{"formula": "AuSbO2", "sg": "R-3m", "case": "-3% biaxial strain in the (0001) plane, other dimensions held", "xc": "DFT (r2SCAN)", "remark": "doubtful", "mean distance to the nearest neighbour [Å]": 2.071}
{"formula": "RuAu7", "sg": "Fm-3m", "case": "on the lattice of RuIr7", "xc": "DFT (r2SCAN)", "mean distance to the nearest neighbour [Å]": 2.718, "mean distance from the Au site to its 12 nearest neighbours [Å]": 2.718}
{"formula": "MoNiAg2Al6", "sg": "Amm2", "case": "-3% uniaxial strain along [100], other dimensions held", "xc": "DFT (r2SCAN)", "mean distance to the nearest neighbour [Å]": 2.568, "shortest distance from Al to its first shell of neighbours [Å]": 2.466, "longest distance from Al to its first shell of neighbours [Å]": 3.180}
{"formula": "Si3C4", "sg": "C2/m", "case": "+3% shear strain between [100] and [010]", "xc": "hybrid DFT (HSE06)", "mean distance to the nearest neighbour [Å]": 1.698, "shortest distance from C to its first shell of neighbours [Å]": 1.561, "longest distance from C to its first shell of neighbours [Å]": 1.920}